Calculated properties

DFT-HSE06 gives AgRhF4 in P-42_1m a calculated band gap of 2.92 eV.